Simulation summary

- OH-terminated amorphous InGaZnO$_{4}$ (6.9 OH nm⁻²), surface Ga atom (bonded to 3 O, and to C of the adsorbate; 2.2 Å below the adsorbate-free surface's top heavy atom) beside intact adsorbed CO, adsorbate coverage of 0.86 per nm²: r²SCAN+rVV10 (remark: one small patch, and a learned potential made the glass; the surface is metastable, as it has a lower form; at best metastable, as a reacted form is lower; a bond of the surface opens) minimum bond distance r$_{min}$(Ga–O) 1.82 angstrom, maximum Ga–O bond length 1.91 angstrom, Ga–C bond length to the adsorbate 2.00 angstrom